| compound | symmetry | method | calculated band gap [eV] | measured |
|---|---|---|---|---|
| MgSe | P63/mmc | r²SCAN+rVV10 | 2.8 | MgSe (zincblende, F-43m): band gap 4.0 eV |
| GaAlSb2 | P-4m2 | DD-RSH-CAM with spin-orbit coupling | 1.3 | - |
| TlCuCd2Sb2Se6 | I-42m | DFT-HSE06 | 1.7 | - |
| Ba2Hf2Ge3O12 | P21 | DFT-HSE06 | 5.9 | - |
| NiSb3 | Im-3 | DFT-r2SCAN | 0.0 | - |
| ScTiRu2 | Fm-3m | DFT-PBEsol | 0.0 | - |
| marcasite-type FeSe2 | - | DD-r²SCANH with spin-orbit coupling | 1.2 | band gap 1.0 eV (orthorhombic) |
| Cs2Hg2ZnSnSb4 | P3m1 | DFT-HSE06 | 0.0 | - |